Simulation summary

Q: What does DD-PBE0 on HSE06 geometries give for a Hg-on-Sn substitution in rutile SnO2 (charge -1, spin 1/2, about C2h symmetry, nucleus: Sn with 6 O at 2.03 to 2.08 Å, 3.74 Å from the atom with the most spin, mean of 4 alike) (remark: rough, as it's sensitive to the k-mesh; the isotropic part lacks core polarization)?
A: The a_iso(¹¹⁹Sn) is 38.0 MHz and the anisotropic ¹¹⁹Sn hyperfine coupling constant b (A∥ = a + 2b) is -4.43 MHz.